First-principles data

Mo(NH3)(CO)2_ads → Mo(NH3)(CO)_ads + CO_ads on Mo2N(001) (β phase, Mo/N surface termination) was studied in optB88-vdW//rev-vdW-DF2 (remark: the same calculation in rev-vdW-DF2 missed its lab check; the surface itself rearranges; no saddle, as the path falls straight to the products), where its barrier along the proposed path, relative to the adsorbed reactant equals 0.94 eV.

Within ωB97M-V//ωB97X-D3(BJ), gaseous GaMe(OSiMe3) (name: methyl(trimethylsiloxo)gallium) is found to have a r_rms (added-electron orbital, anion at its optimized geometry) of 2.1 Å.

Lanthanum on the zirconium site in baddeleyite (zirconia) was studied in DFT (r2SCAN), where its unpaired-spin count for q = +1 equals 0.0, its unpaired-spin count for q = 0 equals 1 and its unpaired-spin count for q = -1 equals 0.0.

Within HSE06 (relaxed in HSE06), F occupying the oxygen site in amorphous 2:1:2 In-Ga-Zn oxide (host O site with Ga/Zn/Zn/In neighbours originally at 1.94/1.98/1.99/2.22 Å) (remark: a learned potential made the glass; not checked against measurements; one site in one model) is found to have an energy change on filling the oxygen vacancy from ½F2 (charge 0 before and +1 after, Fermi level at the conduction band edge, negative if favourable) of -4.85 eV.